Computed values

Q: What does r2SCAN give for Ca12AuZn6 (Im-3, no. 204)?
A: The total magnetic moment per atom is 0.0 μB/atom.

Task: estimate the r2SCAN+U result for MnGeF4 (Pmn21).
Answer: total magnetic moment per atom 0.0 μB/atom

Task: estimate the r2SCAN result for Ba2Sr5Ca3 (C2/m, no. 12).
Answer: total magnetic moment per atom 0.0 μB/atom

Task: estimate the r2SCAN result for SrMg3Cu (Pm-3m).
Answer: total magnetic moment per atom 0.1 μB/atom

Q: What does r2SCAN give for Ti4MoAu3 (P4/mmm)?
A: The total magnetic moment per atom is 0.3 μB/atom.

Task: estimate the r2SCAN result for La2CeNpN4 (P2/m, no. 10).
Answer: total magnetic moment per atom 0.0 μB/atom

Q: What does r2SCAN+rVV10 give for FeGa2S4 (P-3m1, no. 164)?
A: The total magnetic moment per atom is 0.0 μB/atom.

Q: What does r2SCAN give for Ca5NpN5 (C2/m, no. 12)?
A: The total magnetic moment per atom is 0.0 μB/atom.